[r²SCAN+rVV10] a-La₁₂.₈Ge₃.₂Te₁₉.₅O₆₄.₅ (remark: a learned potential made the glass): constant-volume specific heat (harmonic approximation, 500 K) = 0.410 kJ/(kg K), constant-volume specific heat (harmonic approximation, 600 K) = 0.421 kJ/(kg K)
[r²SCAN+rVV10] a-Hf–Al–O–N (34.4 at.% Hf, 2.6 at.% Al, 43.5 at.% O and 19.5 at.% N) (remark: a learned potential made the glass): average Born effective charge of Al = 3.00 e, average Born effective charge of Hf = 4.90 e, average Born effective charge of N = -3.22 e, average Born effective charge of O = -2.62 e
[r²SCAN+rVV10] amorphous As20Se60Te20 (remark: a learned potential made the glass): constant-volume specific heat (harmonic approximation, 500 K) = 0.280 kJ/(kg K), constant-volume specific heat (harmonic approximation, 600 K) = 0.281 kJ/(kg K)
[r²SCAN+rVV10] amorphous Ga30As5S65 (remark: a learned potential made the glass): constant-volume specific heat (harmonic approximation, 100 K) = 0.283 kJ/(kg K), constant-volume specific heat (harmonic approximation, 150 K) = 0.376 kJ/(kg K), constant-volume specific heat (harmonic approximation, 200 K) = 0.432 kJ/(kg K), constant-volume specific heat (harmonic approximation, 250 K) = 0.467 kJ/(kg K), constant-volume specific heat (harmonic approximation, 300 K) = 0.488 kJ/(kg K), constant-volume specific heat (harmonic approximation, 400 K) = 0.513 kJ/(kg K)
[r²SCAN+rVV10] a-Ti₂₂.₅Pb₆.₆Nb₅.₅O₆₅.₄ (remark: a learned potential made the glass; this method failed its lab check; its conductivities tend to be low): 600 K thermal conductivity by the Allen-Feldman (AF) method = 1.03 W/mK
[r²SCAN+rVV10] a-AsSbSe (atomic ratio As:Sb:Se = 25:14:61) (remark: a learned potential made the glass; this method failed its lab check; its conductivities tend to be low): κ at 300 K in the Allen-Feldman model = 0.150 W/mK, heat diffusivity at 300 K = 0.113 mm²/s
[r²SCAN with HSE06's shift] a-GeSbSeS (atomic ratio Ge:Sb:Se:S = 40:13:24:23) (remark: a learned potential made the glass): n at 1550 nm = 3.484
[r²SCAN+rVV10] amorphous Sb28Se72 (remark: a learned potential made the glass; this method failed its lab check; its conductivities tend to be low): 600 K thermal conductivity by the Allen-Feldman (AF) method = 0.157 W/mK